Calculated properties

crystal, space group, case, theory, remark, result
"abstraction by F in the gas phase, Al(CH3CH(CH3)O)(CH3)2 + F → Al(CH3C(CH3)O)(CH3)2 + HF", -, -, PBE0-D3(BJ)//ωB97X-D3(BJ), the same calculation in ωB97M-V missed its lab check on activation energies; the saddle lies below the separated products, enthalpic barrier at 298 K from infinitely separated reactants along the doublet reaction path -251.3 kJ/mol
a free-standing (0001) film of 6 cation layers cut from wurtzite (P63mc) ZnO, -, "2×2 cell, with 4 × (F⁻ added on the positive face and H⁺ added on the negative face) per 36 Å² cell", LDA on r²SCAN+rVV10 geometries, "not checked against measurements; the relaxation didn't fully converge; unsure, as the film's gap is nearly or fully closed in r2SCAN+rVV10; without spin, though a triplet is lower in r2SCAN+rVV10; some molecules are loosely bound and turn easily; sensitive to the arrangement of H", vacuum level (VL) offset of the +P face with respect to the −P face 4.54 eV
zinc-blende CdTe, F-43m, "P on Te's site next to interstitial H, charge 0, C3v symmetry, local vibrational mode: the 4th highest of 4", DFT (r2SCAN), the structure may be metastable in r2SCAN, "deuterium isotopic shift Δν in the harmonic approximation (D substituted for the defect H) -2.2 cm-1; ν(H)/ν(D) (harmonic, H → D at the defect) 1.011"
Ga-Zn-O in the amorphous phase (Ga:Zn at. ratio 1:2), -, "Zn atom (bonded to 4 O; 2.08 Å from the defect) at an O vacancy with one H 3.8 Å away (charge -1; as H on metal; the missing O was bonded to 2 Ga and 1 Zn; the metals nearest to the vacant site are Zn at 1.7 Å, Ga at 1.8 Å, Zn at 2.1 Å, Zn at 2.4 Å and Zn at 2.8 Å)", HSE06 on r²SCAN geometries, "such values missed their lab check; a learned potential made the glass; metals trap two of the electrons, and in HSE06 such forms are almost never as stable as charge +1", ⁶⁷Zn quadrupolar coupling constant C_Q 11.6 MHz
the product complex of the gas-phase ligand exchange WH3Cl3 + SiH4 → WH4Cl2 + SiH3Cl, -, singlet, ωB97X-D3(BJ), -, Si–Cl distance (bond formed in the reaction) 2.09 Å; Mayer bond index of the Si-Cl bond that the reaction creates 0.96
C-doped Pca2₁ HfO2 with C substituting on 1.56% of the anion sublattice and compensating O vacancies on 1.56% of O sites, -, "fully relaxed (zero stress), Hf32CO62 supercell, single ferroelectric domain, Voigt axes 1 ∥ long lattice vector and 3 ∥ P counted from fluorite", r²SCAN+rVV10, not checked against measurements, piezoelectric modulus e33 -1.09 C/m²; piezoelectric modulus e31 -1.41 C/m²; piezoelectric modulus e32 -1.23 C/m²; piezoelectric modulus e15 -0.17 C/m²; piezoelectric modulus e24 0.71 C/m²
monoclinic ZrO2(001) hydroxylated to 7.5 bridged OH groups/nm², -, "surface O atom (bonded to 2 Zr, and to Ti of the adsorbate; 0.9 Å below the adsorbate-free surface's top heavy atom; one of 2 alike) beside the adsorbed product of the step O-H* + Ti(OiPr)4 → O-Ti(OiPr)3* + iPrOH, coverage 0.93 × 10¹⁴ cm⁻²", HSE06 ΔSCF on r²SCAN+rVV10 geometries, "its lab check passed, but had no case like this; the product may have lower forms", "O 1s core ionization energy (relative to the vacuum level of the surface with no adsorbate, calibrated using one experimental peak) 534.67 eV; O 1s core-level shift with respect to the substrate line -0.37 eV"
"Pca2₁ Hf0.5Zr0.5O2 with 6.25% Lu on cation sites, compensated by vacancies on 1.56% of O sites", -, "(001) film with ε_xx = ε_yy = +2% in the film plane, one Hf15Zr15Lu2O63 SQS supercell, all polar units switched together via the tetragonal phase", DFT (LDA), "not checked against measurements; the tetragonal structure is no minimum here, so the path may pass by others", "reaction energy of polarization switching, E_final − E_initial, without dopant rearrangement 8.9 meV per formula unit; half of the polarisation reversal 2P_s along the c-axis 46.7 μC/cm2"
NiSi, Pnma, "C_i, other low-energy configuration (not the ground-state site), C next to 4 Si and 2 Ni, Ni host atoms pushed off lattice sites, d = 0.78 Å to nearest ideal Ni site", r²SCAN+rVV10 on rescaled r²SCAN geometries, not checked against measurements, ΔE without ZPE vs. the lowest-energy r2SCAN site (C next to 3 Si and 3 Ni) 0.11 eV
zinc-blende GaP, -, "N_P-v_Ga, charge -1, C3v symmetry, local vibrational mode: the highest of 2, 2-fold degenerate", RPBE at r²SCAN's lattice, the cell may be too small, vibrational wavenumber in the harmonic approximation using a cell with 64 sites and a single k point 625 cm-1
MoO2Cl2 on the clean TiO2-terminated tetragonal SrTiO3(001) surface, -, "coverage 0.83 per nm², reacted: split into MoO2 (on O and Ti) and 2 × Cl (on Ti), 2 Mo-Cl bonds opened", r²SCAN+rVV10, not checked against measurements; the real surface's reconstruction is left out; other products may be lower, "adsorption energy with surface reaction, referenced to the gas-phase molecule (exothermic negative) -3.36 eV"
AlH3(N(CH3)3)* → AlH2(N(CH3)3)* + H* on Ir(111) precovered with 6.8 Cl per nm², -, 1.03 nm² surface supercell, rev-vdW-DF2, this method missed its lab check on clean surfaces' barriers; the saddle has no imaginary mode on a rigid slab, "transition-state level on the energy profile, with the gas-phase reactant as zero -4.59 eV"
Ge(001)-2x1:H, -, "reaction GaCl3(g) + H* → GaCl2* + HCl(g) (exchange with a surface group; the two bonds swap partners) at a surface Sn atom next to Ge, surface cell area 2.56 nm²", RPBE//r²SCAN+rVV10, not checked against measurements, "E_ads before reaction (negative = bound) 0.00 eV; ΔE_rxn from the separated reactants to the separated products 0.05 eV; reaction energy from separated reactants to adsorbed products, before desorption 0.11 eV; energy required to desorb the gaseous product -0.06 eV"
H-covered Si(111), -, "reaction Cl(g) + H* → HCl(g) (abstraction by a radical) at a surface Si atom, 1.15 nm² cell", RPBE//r²SCAN+rVV10, not checked against measurements; other bonds change too; the surface has already gained unpaired spins, adsorption energy E_ads of the reactant (negative = exothermic) -1.19 eV
O vacancy with added 2 F near the interface of SiO2 on relaxed Si0.5Ge0.5(001), -, 0.0 Å into the a-SiO2 from interface 1, hybrid DFT (HSE06), one site in one model; not checked against measurements, "ΔE(passivation) with F2 molecules as the source or sink of atoms, for ε_F at midgap in Si0.5Ge0.5 (negative values exothermic) -8.04 eV; passivation reaction energy (negative if exothermic) from 2 HF, releasing H2 (Fermi level at mid-gap of Si0.5Ge0.5) -2.23 eV"
Ga-Zn-O in the amorphous phase (Ga:Zn at. ratio 2:1), -, "Zn atom (bonded to 4 O; to 3 O without the defect; 3.81 Å from the defect) at an O vacancy (charge 0; the missing O was bonded to 2 Ga and 1 Zn; nearest metals Ga at 1.5 Å, Ga at 1.6 Å, Zn at 3.3 Å, Ga at 3.3 Å and Ga at 3.5 Å)", HSE06 on r²SCAN geometries, such values missed their lab check; a learned potential made the glass, ⁶⁷Zn quadrupolar coupling constant C_Q 17.6 MHz
amorphous In-Ga-Zn oxide (In:Ga:Zn = 3:1:1), -, "In atom (bonded to 5 O; to 6 O without the defect; 1.99 Å from the defect) at an O vacancy with one H 2.9 Å away (charge -1; as H on metal; the missing O was bonded to 2 In, 1 Ga and 1 Zn; the metals nearest to the vacant site are Ga at 1.4 Å, In at 2.0 Å, In at 2.2 Å, Zn at 2.4 Å and Ga at 3.2 Å)", DFT (r2SCAN), "such values missed their lab check, which had only other elements; a learned potential made the glass; the structure isn't a minimum in HSE06; it may ionize in a larger cell; metals trap two of the electrons, and in HSE06 such forms are almost never as stable as charge +1", nuclear quadrupole interaction constant C_Q(¹¹⁵In) 225 MHz; quadrupole asymmetry parameter η 0.38
WC, P-6m2, "WC structure, under uniaxial tensile stress along [2-1-13]", DFT (r2SCAN), -, volume strain ε_V in tension at ε = 1% 0.6 %; volume strain ε_V in tension at ε = 2.5% 1.5 %; volume strain ε_V in tension at ε = 5% 3.0 %; volume strain ε_V in tension at ε = 7.5% 4.6 %; volume strain ε_V in tension at ε = 10% 6.1 %; volume strain ε_V in tension at ε = 12.5% 7.6 %
"F/Si(100)-(2×1) (1 ML, one F per dimer atom)", -, "C atom (in CO2; bonded to 2 O, and to Si of the surface) of reacted CO2 (inserted into a surface Si-Si bond), coverage 0.85 × 10¹⁴ cm⁻²", r²SCAN ΔSCF on r²SCAN+rVV10 geometries, "not checked against measurements; other products may be lower; less sure, as electrons probably drifted into a level that the hole pulls down", C 1s core-level shift with respect to C bound to 2 O atoms in gaseous CO2 -3.98 eV; screening term in ΔE_B(C 1s) relative to C bound to 2 O in CO2(g) -3.96 eV
F-43m GaSb containing 5.5×10²⁰ cm⁻³ of Si_Sb defects (3.12% of Sb sites), -, "ordered doping with neutral centers, lattice parameters constrained to undoped r2SCAN+rVV10 values, excluding spin-orbit coupling", TASK on r²SCAN geometries, the same calculation in HSE06 missed its lab check, "ΔE_BM (pristine host, rigid-band model, equal hole density) 0.504 eV; plasma effective mass of holes (undoped host, rigid bands, same carrier density) 0.306 m₀; ħω_p (unscreened, undoped host in the RBA, equal hole density) 1.57 eV"
In-Ga-O in the amorphous phase (In:Ga at. ratio 1:5), -, "O atom (bonded to 1 In and 2 Ga at 1.83 to 2.19 Å), defect-free, melt-quenched sample 6", HSE06 on r²SCAN geometries, such values missed their lab check; a learned potential made the glass, ¹⁷O quadrupole coupling constant (C_Q) 6.10 MHz
the reaction Al(N(CH3)2)* + H* → Al* + HN(CH3)2* on Al/Cu-terminated θ-CuAl2(101), -, -, RPBE//rev-vdW-DF2, "the saddle is only one stage's, and another may be higher; DFT didn't follow the whole path", activation barrier from reactants adsorbed at infinite separation 1.18 eV
a single Au adatom on Os(0001), -, -, r²SCAN+rVV10, this method missed its lab check on metal adatoms, "adatom adsorption energy, E_ads = E(slab+atom) − E(slab) − E(atom) -3.784 eV"
3C-SiC, F-43m, "Be_Si, 3C polytype, charge -1, spin 1/2, about C3v symmetry, nucleus: Si with 4 C at 1.88 to 1.89 Å, 4.64 Å from the atom with the most spin, mean of 3 alike", hybrid DFT (HSE06), the isotropic part lacks core polarization, ²⁹Si principal hyperfine coupling constant (smallest in magnitude) -1.02 MHz; ²⁹Si principal hyperfine coupling constant (intermediate in magnitude) -1.23 MHz; ²⁹Si principal hyperfine coupling constant of largest magnitude -4.26 MHz